When an O atom (of a hydroxyl; neighbours Ga at 1.87 Å (which has 4 O), Ga at 2.20 Å (5 O), Ga at 2.31 Å (5 O); H at 1.008 Å; 1.01 Å from the defect) at interstitial H (charge +1; as a hydroxyl; nearest metals Ga at 2.2 Å, Ga at 2.4 Å, Ga at 2.7 Å, Ga at 2.7 Å and Ga at 2.8 Å) in amorphous InGaO_x (In/Ga = 1/2) (1 eV smearing, energy calibration from the experimental ZnO peak position) is calculated with r²SCAN with a full core hole (remark: such values missed their lab check; a learned potential made the glass; includes a lasting rearrangement of the glass), the onset of the O K-edge absorption (where the cross-section reaches 0.25 Mb) is 534.05 eV, the centroid of the O K-edge absorption (over 528 to 548 eV) is 539.63 eV, the peak energy of the O K-edge absorption (1st of 2 peaks) is 536.0 eV and the peak energy of the O K-edge absorption (2nd of 2 peaks) is 538.9 eV.
When an O atom (of a hydroxyl; neighbours Ga at 1.89 Å (which has 4 O), Ga at 2.03 Å (6 O); H at 0.974 Å; 0.97 Å from the defect) at interstitial H (charge +1; as a hydroxyl; nearest metals Ga at 2.3 Å, Ga at 2.5 Å, Ga at 2.5 Å, Ga at 2.7 Å and Ga at 3.2 Å) in amorphous In-Ga oxide (In:Ga = 1:5) (1 eV broadening, energy scale calibrated to ZnO's measured peak) is calculated with r²SCAN with a full core hole (remark: such values missed their lab check; a learned potential made the glass), the onset of the O K-edge absorption (where the cross-section reaches 0.25 Mb) is 534.21 eV, the centroid of the O K-edge absorption (over 528 to 548 eV) is 539.56 eV, the peak energy of the O K-edge absorption (1st of 3 peaks) is 536.0 eV, the peak energy of the O K-edge absorption (2nd of 3 peaks) is 540.5 eV and the peak energy of the O K-edge absorption (3rd of 3 peaks) is 543.7 eV.
We ran r²SCAN with half a core hole on an O atom (neighbours Ga at 1.88 Å (which has 4 O), Zn at 2.07 Å (4 O), Zn at 2.10 Å (4 O), In at 2.17 Å (6 O)) in a-In–Ga–Zn–O with cation ratio In:Ga:Zn = 2:1:3 (melt-quench model no. 2, without defects, 1 eV smearing, energy calibration from the experimental ZnO peak position) (remark: such values missed their lab check; a learned potential made the glass) and found that its onset of the O K-edge absorption (where the cross-section reaches 0.25 Mb) is 532.26 eV, its centroid of the O K-edge absorption (over 528 to 548 eV) is 538.78 eV, its peak energy of the O K-edge absorption (1st of 3 peaks) is 535.3 eV, its peak energy of the O K-edge absorption (2nd of 3 peaks) is 537.5 eV and its peak energy of the O K-edge absorption (3rd of 3 peaks) is 545.8 eV.
When an O atom (neighbours In at 2.05 Å (which has 5 O), In at 2.06 Å (5 O), In at 2.28 Å (6 O)) in amorphous In-Ga-Zn oxide (In:Ga:Zn = 3:1:1) (defect-free, quenched sample 5, 1 eV broadening, energy scale calibrated to ZnO's measured peak) is calculated with LAK with a full core hole on r²SCAN geometries (remark: such values missed their lab check; a learned potential made the glass), the onset of the O K-edge absorption (where the cross-section reaches 0.25 Mb) is 531.06 eV, the centroid of the O K-edge absorption (over 528 to 548 eV) is 538.41 eV, the peak energy of the O K-edge absorption (1st of 3 peaks) is 533.2 eV, the peak energy of the O K-edge absorption (2nd of 3 peaks) is 537.8 eV and the peak energy of the O K-edge absorption (3rd of 3 peaks) is 547.0 eV.
When an O atom (neighbours Zn at 1.95 Å (which has 4 O), Zn at 1.98 Å (3 O), Ga at 2.00 Å (4 O), Zn at 2.10 Å (4 O); 2.28 Å from the defect) at an O vacancy (charge 0; the missing O was bonded to 2 Ga and 2 Zn; nearest metals Ga at 1.5 Å, Zn at 1.5 Å, Ga at 1.9 Å, Zn at 2.9 Å and Ga at 3.5 Å) in amorphous GaZnO_x (Ga/Zn = 1/2) (1 eV smearing, energy calibration from the experimental ZnO peak position) is calculated with r²SCAN with half a core hole (remark: such values missed their lab check; a learned potential made the glass), the onset of the O K-edge absorption (where the cross-section reaches 0.25 Mb) is 530.99 eV, the centroid of the O K-edge absorption (over 528 to 548 eV) is 538.78 eV, the peak energy of the O K-edge absorption (1st of 2 peaks) is 536.7 eV and the peak energy of the O K-edge absorption (2nd of 2 peaks) is 542.6 eV.
When an O atom (neighbours Zn at 1.95 Å (which has 4 O), Zn at 2.01 Å (5 O), Zn at 2.04 Å (4 O), Zn at 2.07 Å (4 O)) in amorphous In-Ga-Zn oxide (In:Ga:Zn = 5:1:6) (defect-free, quenched sample 5, 1 eV broadening, energy scale calibrated to ZnO's measured peak) is calculated with LAK with a full core hole on r²SCAN geometries (remark: such values missed their lab check; a learned potential made the glass), the onset of the O K-edge absorption (where the cross-section reaches 0.25 Mb) is 532.03 eV, the centroid of the O K-edge absorption (over 528 to 548 eV) is 538.07 eV and the peak energy of the O K-edge absorption (the only peak) is 535.1 eV.
When an O atom (neighbours Zn at 1.96 Å (which has 4 O), Zn at 2.00 Å (4 O), Zn at 2.01 Å (4 O), In at 2.37 Å (6 O)) in amorphous In-Zn oxide (In:Zn = 1:3) (defect-free, quenched sample 6, 1 eV broadening, energy scale calibrated to ZnO's measured peak) is calculated with r²SCAN with a full core hole (remark: such values missed their lab check; a learned potential made the glass), the onset of the O K-edge absorption (where the cross-section reaches 0.25 Mb) is 531.71 eV, the centroid of the O K-edge absorption (over 528 to 548 eV) is 538.54 eV, the peak energy of the O K-edge absorption (1st of 3 peaks) is 533.6 eV, the peak energy of the O K-edge absorption (2nd of 3 peaks) is 536.7 eV and the peak energy of the O K-edge absorption (3rd of 3 peaks) is 546.1 eV.
We ran r²SCAN with a full core hole on an O atom (neighbours In at 2.14 Å (which has 6 O), In at 2.15 Å (7 O), In at 2.19 Å (6 O), In at 2.26 Å (5 O)) in amorphous InZnO_x (In/Zn = 5/1) (melt-quench model no. 6, without defects, 1 eV smearing, energy calibration from the experimental ZnO peak position) (remark: such values missed their lab check; a learned potential made the glass) and found that its onset of the O K-edge absorption (where the cross-section reaches 0.25 Mb) is 531.78 eV, its centroid of the O K-edge absorption (over 528 to 548 eV) is 538.19 eV, its peak energy of the O K-edge absorption (1st of 2 peaks) is 533.3 eV and its peak energy of the O K-edge absorption (2nd of 2 peaks) is 537.3 eV.
We ran r²SCAN with half a core hole on an O atom (neighbours Zn at 1.94 Å (which has 5 O), In at 2.10 Å (6 O), In at 2.14 Å (6 O), In at 2.28 Å (5 O)) in amorphous InZnO_x (In/Zn = 1/2) (melt-quench model no. 5, without defects, 1 eV smearing, energy calibration from the experimental ZnO peak position) (remark: such values missed their lab check; a learned potential made the glass) and found that its onset of the O K-edge absorption (where the cross-section reaches 0.25 Mb) is 531.61 eV, its centroid of the O K-edge absorption (over 528 to 548 eV) is 538.73 eV, its peak energy of the O K-edge absorption (1st of 3 peaks) is 533.5 eV, its peak energy of the O K-edge absorption (2nd of 3 peaks) is 538.1 eV and its peak energy of the O K-edge absorption (3rd of 3 peaks) is 540.1 eV.
We ran r²SCAN with a full core hole on an O atom (neighbours Zn at 1.87 Å (which has 4 O), Ga at 1.97 Å (5 O), In at 2.13 Å (6 O), In at 2.34 Å (7 O)) in a-In–Ga–Zn–O with cation ratio In:Ga:Zn = 3:1:2 (melt-quench model no. 6, without defects, 1 eV smearing, energy calibration from the experimental ZnO peak position) (remark: such values missed their lab check; a learned potential made the glass) and found that its onset of the O K-edge absorption (where the cross-section reaches 0.25 Mb) is 532.28 eV, its centroid of the O K-edge absorption (over 528 to 548 eV) is 539.05 eV, its peak energy of the O K-edge absorption (1st of 2 peaks) is 534.2 eV and its peak energy of the O K-edge absorption (2nd of 2 peaks) is 544.0 eV.
We ran LAK with a full core hole on r²SCAN geometries on an O atom (neighbours Ga at 1.87 Å (which has 4 O), Zn at 2.06 Å (4 O), Ga at 2.18 Å (5 O), In at 2.23 Å (5 O)) in melt-quenched amorphous InGaZnO4 (quench rate 270 K/ps) (melt-quench model no. 5, without defects, 1 eV smearing, energy calibration from the experimental ZnO peak position) (remark: such values missed their lab check; a learned potential made the glass) and found that its onset of the O K-edge absorption (where the cross-section reaches 0.25 Mb) is 532.21 eV, its centroid of the O K-edge absorption (over 528 to 548 eV) is 538.25 eV, its peak energy of the O K-edge absorption (1st of 2 peaks) is 534.2 eV and its peak energy of the O K-edge absorption (2nd of 2 peaks) is 538.3 eV.
When an O atom (of a hydroxyl; neighbours Ga at 1.91 Å (which has 4 O), Ga at 2.05 Å (6 O), Ga at 2.30 Å (6 O); H at 0.976 Å; 0.98 Å from the defect) at interstitial H (charge +1; as a hydroxyl; nearest metals Ga at 2.3 Å, Ga at 2.4 Å, Ga at 2.7 Å, Ga at 2.7 Å and Ga at 3.0 Å) in non-crystalline Ga2O3 (1 eV smearing, energy calibration from the experimental ZnO peak position) is calculated with r²SCAN with a full core hole (remark: such values missed their lab check; a learned potential made the glass), the onset of the O K-edge absorption (where the cross-section reaches 0.25 Mb) is 534.49 eV, the centroid of the O K-edge absorption (over 528 to 548 eV) is 539.71 eV, the peak energy of the O K-edge absorption (1st of 2 peaks) is 536.3 eV and the peak energy of the O K-edge absorption (2nd of 2 peaks) is 540.9 eV.
When an O atom (of a hydroxyl; neighbours Zn at 2.08 Å (which has 5 O), In at 2.23 Å (6 O), In at 2.28 Å (7 O); H at 0.973 Å; 0.97 Å from the defect) at interstitial H (charge +1; as a hydroxyl; nearest metals Zn at 2.5 Å, In at 2.7 Å, Zn at 2.7 Å, In at 2.8 Å and Ga at 3.1 Å) in a-In–Ga–Zn–O with cation ratio In:Ga:Zn = 2:3:1 (1 eV smearing, energy calibration from the experimental ZnO peak position) is calculated with LAK with a full core hole on r²SCAN geometries (remark: such values missed their lab check; a learned potential made the glass; includes a lasting rearrangement of the glass), the onset of the O K-edge absorption (where the cross-section reaches 0.25 Mb) is 533.39 eV, the centroid of the O K-edge absorption (over 528 to 548 eV) is 539.19 eV, the peak energy of the O K-edge absorption (1st of 2 peaks) is 536.8 eV and the peak energy of the O K-edge absorption (2nd of 2 peaks) is 543.2 eV.
When an O atom (neighbours Ga at 1.97 Å (which has 5 O), In at 2.17 Å (6 O), Ga at 2.18 Å (5 O), In at 2.19 Å (7 O)) in amorphous InGaO_x (In/Ga = 2/1) (melt-quench model no. 5, without defects, 1 eV smearing, energy calibration from the experimental ZnO peak position) is calculated with r²SCAN with a full core hole (remark: such values missed their lab check; a learned potential made the glass), the onset of the O K-edge absorption (where the cross-section reaches 0.25 Mb) is 531.84 eV, the centroid of the O K-edge absorption (over 528 to 548 eV) is 538.61 eV, the peak energy of the O K-edge absorption (1st of 2 peaks) is 533.5 eV and the peak energy of the O K-edge absorption (2nd of 2 peaks) is 536.7 eV.
We ran LAK with a full core hole on r²SCAN geometries on the O atom (of those within 4 Å) whose 1s level changes most at an O vacancy (charge 0) in amorphous InGaO_x (In/Ga = 3/1) (remark: such values missed their lab check; a learned potential made the glass; some sites may ionize in a larger cell; some sites aren't minima in HSE06; some sites include a lasting rearrangement of the glass) and found that its onset of the O K-edge absorption (where the cross-section reaches 0.25 Mb, with 1 eV broadening, calibrated to ZnO's measured peak, mean over the 3 sites where it's bonded to 3 In and 1 Ga) is 531.67 eV, its onset of the O K-edge absorption (where the cross-section reaches 0.25 Mb, with 1 eV broadening, calibrated to ZnO's measured peak, mean over the 5 sites where it's bonded to 4 In) is 531.13 eV, its onset of the O K-edge absorption (where the cross-section reaches 0.25 Mb, with 1 eV broadening, calibrated to ZnO's measured peak, mean over the 3 sites where it's bonded to 1 In and 2 Ga) is 531.81 eV, its centroid of the O K-edge absorption (over 528 to 548 eV, with 1 eV broadening, calibrated to ZnO's measured peak, mean over 28 sites) is 538.31 eV and its centroid of the O K-edge absorption (over 528 to 548 eV, with 1 eV broadening, calibrated to ZnO's measured peak, lowest of 28 sites) is 537.62 eV.
When an O atom (neighbours Ga at 1.85 Å (which has 5 O), In at 2.11 Å (6 O), In at 2.20 Å (6 O)) in a-In–Ga–Zn–O with cation ratio In:Ga:Zn = 3:2:1 (melt-quench model no. 7, without defects, 1 eV smearing, energy calibration from the experimental ZnO peak position) is calculated with LAK with a full core hole on r²SCAN geometries (remark: such values missed their lab check; a learned potential made the glass), the onset of the O K-edge absorption (where the cross-section reaches 0.25 Mb) is 531.41 eV, the centroid of the O K-edge absorption (over 528 to 548 eV) is 538.57 eV, the peak energy of the O K-edge absorption (1st of 3 peaks) is 534.0 eV, the peak energy of the O K-edge absorption (2nd of 3 peaks) is 535.8 eV and the peak energy of the O K-edge absorption (3rd of 3 peaks) is 538.4 eV.
We ran r²SCAN with half a core hole on an O atom (of a hydroxyl; neighbours Ga at 1.87 Å (which has 5 O), Ga at 1.98 Å (5 O); H at 0.964 Å; 0.96 Å from the defect) at interstitial H (charge +1; as a hydroxyl; nearest metals Ga at 2.5 Å, Ga at 2.5 Å, Ga at 2.8 Å, Ga at 2.8 Å and In at 3.0 Å) in a-In–Ga–Zn–O with cation ratio In:Ga:Zn = 1:4:1 (1 eV smearing, energy calibration from the experimental ZnO peak position) (remark: such values missed their lab check; a learned potential made the glass) and found that its onset of the O K-edge absorption (where the cross-section reaches 0.25 Mb) is 534.59 eV, its centroid of the O K-edge absorption (over 528 to 548 eV) is 540.19 eV, its peak energy of the O K-edge absorption (1st of 2 peaks) is 537.9 eV and its peak energy of the O K-edge absorption (2nd of 2 peaks) is 542.0 eV.
When the mean spectrum of 64 random O atoms in amorphous GaZnO_x (Ga/Zn = 1/1) (pristine, broadened by 1 eV, energies aligned to the experimental peak of ZnO) is calculated with r²SCAN with a full core hole (remark: such values missed their lab check; a learned potential made the glass), the onset of the O K-edge absorption (where the cross-section reaches 0.25 Mb) is 532.41 eV, the centroid of the O K-edge absorption (over 528 to 548 eV) is 538.70 eV and the peak energy of the O K-edge absorption (the only peak) is 534.8 eV.
When an O atom (neighbours Ga at 1.89 Å (which has 5 O), In at 2.06 Å (6 O), In at 2.25 Å (5 O)) in a-In–Ga–Zn–O with cation ratio In:Ga:Zn = 2:2:1 (melt-quench model no. 6, without defects, 1 eV smearing, energy calibration from the experimental ZnO peak position) is calculated with LAK with a full core hole on r²SCAN geometries (remark: such values missed their lab check; a learned potential made the glass), the onset of the O K-edge absorption (where the cross-section reaches 0.25 Mb) is 531.33 eV, the centroid of the O K-edge absorption (over 528 to 548 eV) is 538.38 eV, the peak energy of the O K-edge absorption (1st of 3 peaks) is 532.9 eV, the peak energy of the O K-edge absorption (2nd of 3 peaks) is 536.0 eV and the peak energy of the O K-edge absorption (3rd of 3 peaks) is 539.6 eV.
We ran LAK with a full core hole on r²SCAN geometries on an O atom (neighbours Ga at 1.85 Å (which has 4 O), Ga at 1.86 Å (4 O), In at 2.19 Å (6 O)) in a-In–Ga–Zn–O with cation ratio In:Ga:Zn = 4:2:3 (melt-quench model no. 5, without defects, 1 eV smearing, energy calibration from the experimental ZnO peak position) (remark: such values missed their lab check; a learned potential made the glass) and found that its onset of the O K-edge absorption (where the cross-section reaches 0.25 Mb) is 532.62 eV, its centroid of the O K-edge absorption (over 528 to 548 eV) is 538.61 eV, its peak energy of the O K-edge absorption (1st of 3 peaks) is 534.3 eV, its peak energy of the O K-edge absorption (2nd of 3 peaks) is 535.9 eV and its peak energy of the O K-edge absorption (3rd of 3 peaks) is 538.9 eV.
We ran r²SCAN with half a core hole on an O atom (of a hydroxyl; neighbours Zn at 1.99 Å (which has 4 O), Zn at 2.09 Å (4 O), Zn at 2.10 Å (4 O); H at 0.968 Å; 0.97 Å from the defect) at interstitial H (charge +1; as a hydroxyl; nearest metals Zn at 2.4 Å, Zn at 2.6 Å, Zn at 2.6 Å, Zn at 3.0 Å and Ga at 3.0 Å) in amorphous Ga-Zn oxide (Ga:Zn = 1:5) (1 eV broadening, energy scale calibrated to ZnO's measured peak) (remark: such values missed their lab check; a learned potential made the glass) and found that its onset of the O K-edge absorption (where the cross-section reaches 0.25 Mb) is 534.09 eV, its centroid of the O K-edge absorption (over 528 to 548 eV) is 539.95 eV, its peak energy of the O K-edge absorption (1st of 2 peaks) is 539.0 eV and its peak energy of the O K-edge absorption (2nd of 2 peaks) is 547.1 eV.
When an O atom (neighbours Ga at 1.91 Å (which has 5 O), Zn at 1.97 Å (4 O), Zn at 2.01 Å (5 O), Zn at 2.06 Å (4 O)) in amorphous In-Ga-Zn oxide (In:Ga:Zn = 2:1:2) (defect-free, quenched sample 5, 1 eV broadening, energy scale calibrated to ZnO's measured peak) is calculated with r²SCAN with a full core hole (remark: such values missed their lab check; a learned potential made the glass), the onset of the O K-edge absorption (where the cross-section reaches 0.25 Mb) is 532.59 eV, the centroid of the O K-edge absorption (over 528 to 548 eV) is 538.89 eV, the peak energy of the O K-edge absorption (1st of 3 peaks) is 534.4 eV, the peak energy of the O K-edge absorption (2nd of 3 peaks) is 539.9 eV and the peak energy of the O K-edge absorption (3rd of 3 peaks) is 544.2 eV.
When an O atom (neighbours Ga at 1.88 Å (which has 3 O), In at 2.05 Å (5 O), In at 2.18 Å (6 O); 2.96 Å from the defect) at an O vacancy (charge 0; the missing O was bonded to 1 In, 1 Ga and 1 Zn; nearest metals Ga at 1.4 Å, Zn at 1.6 Å, In at 2.1 Å, Zn at 3.3 Å and Zn at 3.4 Å) in a-In–Ga–Zn–O with cation ratio In:Ga:Zn = 5:1:3 (1 eV smearing, energy calibration from the experimental ZnO peak position) is calculated with r²SCAN with half a core hole (remark: such values missed their lab check; a learned potential made the glass), the onset of the O K-edge absorption (where the cross-section reaches 0.25 Mb) is 531.61 eV, the centroid of the O K-edge absorption (over 528 to 548 eV) is 538.36 eV, the peak energy of the O K-edge absorption (1st of 2 peaks) is 533.8 eV and the peak energy of the O K-edge absorption (2nd of 2 peaks) is 537.7 eV.
We ran LAK with a full core hole on r²SCAN geometries on a random O atom in amorphous InGaO_x (In/Ga = 1/1) (pristine structure) (remark: such values missed their lab check; a learned potential made the glass) and found that its onset of the O K-edge absorption (where the cross-section reaches 0.25 Mb, with 1 eV broadening, calibrated to ZnO's measured peak, mean over the 7 sites where it's bonded to 3 In) is 531.38 eV, its onset of the O K-edge absorption (where the cross-section reaches 0.25 Mb, with 1 eV broadening, calibrated to ZnO's measured peak, mean over the 6 sites where it's bonded to 3 In and 1 Ga) is 532.07 eV, its onset of the O K-edge absorption (where the cross-section reaches 0.25 Mb, with 1 eV broadening, calibrated to ZnO's measured peak, mean over the 3 sites where it's bonded to 4 In) is 531.74 eV, its onset of the O K-edge absorption (where the cross-section reaches 0.25 Mb, with 1 eV broadening, calibrated to ZnO's measured peak, mean over the 17 sites where it's bonded to 1 In and 2 Ga) is 532.30 eV, its centroid of the O K-edge absorption (over 528 to 548 eV, with 1 eV broadening, calibrated to ZnO's measured peak, mean over 64 sites) is 538.52 eV and its centroid of the O K-edge absorption (over 528 to 548 eV, with 1 eV broadening, calibrated to ZnO's measured peak, lowest of 64 sites) is 537.81 eV.